Cl substituting for Si at the coincidence interface of Si-terminated CoSi2(111) with two sheets of graphene, most stable site, one solute atom per 1.10 nm², matched at 3:7 surface cells, rotated by 10.9°, graphene strained by 0.1% and 0.1% | r²SCAN+rVV10 (remark: an idealized interface, with no sites tried inside the graphene) | distance from the Cl solute to the nearest Co atom: 2.36 Å | distance from the Cl solute to the nearest Si atom: 3.05 Å | distance from the Cl solute to the nearest C atom: 3.20 Å | Cl solute charge from Bader analysis: -0.52 e | Voronoi volume of the Cl solute: 20.5 Å3